{"compound": "a single Ru adatom on two layers of pseudomorphic Ag on Mo(110)", "method": "RPBE", "remark": "not checked against measurements; the added element's arrangement is assumed", "hopping diffusion barrier in the easiest direction [eV]": 0.303, "barrier for exchange with a surface atom [eV]": 0.411}
{"compound": "a single H adatom on bare tetragonal W2N(001), of the β-Mo2N type", "method": "rev-vdW-DF2", "remark": "the same calculation in r2SCAN+rVV10 missed its lab check on barriers; the surface is metastable, as it has a lower form", "hopping diffusion barrier in the easiest direction [eV]": 0.332}
{"compound": "single Rh atom adsorbed on W(211)", "method": "RPBE", "remark": "the same calculation in r2SCAN+rVV10 missed its lab check on barriers", "hopping diffusion barrier in the easiest direction [eV]": 0.460, "hopping diffusion barrier in the second easiest direction [eV]": 1.249, "barrier for exchange with a surface atom [eV]": 1.861}
{"compound": "individual Rh ad-atom on Rh(111) whose topmost layer has one in four atoms replaced by Pt", "method": "r2SCAN+rVV10", "remark": "not checked against measurements; functionals disagree on its spin; the slab's magnetism may be an artefact; the added element's arrangement is assumed", "hopping diffusion barrier in the easiest direction [eV]": 0.227}